formula	space group	functional	mean atomic volume [Å3/atom]
Ti3C	No. 71	SevenNet-0 (machine-learned potential)	14